Computed values

β-Ga2O3 (space group C2/m), interstitial F, charge -1, no free-carrier scattering, 1e20 defects/cm³
functional: PBEsol (partly with r2SCAN force constants) + T-matrix and Boltzmann transport
remark: the same calculation in r2SCAN missed its lab check on dopants that give free carriers; the defect's scattering is probably a little low; the longest shear waves are probably too slow
mean phonon-defect scattering rate at 1 THz (force-constant perturbation only): 0.29 ns⁻¹

non-crystalline In–Ga–Zn oxide with [In]:[Ga]:[Zn] = 3:2:1, O atom (bonded to 2 In and 1 Ga; 3.08 Å from the defect) at an O vacancy holding two H (charge +2; as one H on metal and a hydroxyl; the missing O was bonded to 2 In, 1 Ga and 1 Zn; nearest metals Ga at 1.9 Å, Zn at 2.4 Å, In at 2.7 Å, In at 3.0 Å and In at 3.7 Å)
functional: HSE06 on r2SCAN geometries
remark: such values missed their lab check; a learned potential made the glass
NQCC C_Q for ¹⁷O: 5.57 MHz